Calculated properties

At the HSE06 level, Si on C's site next to interstitial C in 4H-SiC in P63mc (4H polytype, charge +1, spin 1/2, on the quasi-cubic site of C, about Cs symmetry, nucleus: Si with 4 C at 1.85 to 1.88 Å, 2.76 Å from the atom with the most spin, mean of 2 alike) (remark: this charge is never the stable one; the isotropic part lacks core polarization) shows a smallest-magnitude principal value of the ²⁹Si hyperfine tensor of -80.9 MHz, a ²⁹Si principal hyperfine coupling constant (intermediate in magnitude) of -81.4 MHz and a ²⁹Si A-tensor eigenvalue of greatest magnitude of -107 MHz.
According to HSE06, the (Pt_Si + S_Si) complex in Si (silicon) (charge 0, spin 1, about C3v symmetry, nucleus: Si with 4 Si at 2.36 Å, 5.94 Å from the atom with the most spin, mean of 6 alike) (remark: the ground state is unsure; sensitive to the k-mesh; rough, as it's sensitive to the k-mesh; the isotropic part lacks core polarization) has a smallest-magnitude principal value of the ²⁹Si hyperfine tensor of -16.2 MHz, a ²⁹Si principal hyperfine coupling constant (intermediate in magnitude) of -16.5 MHz and a ²⁹Si A-tensor eigenvalue of greatest magnitude of -22.8 MHz.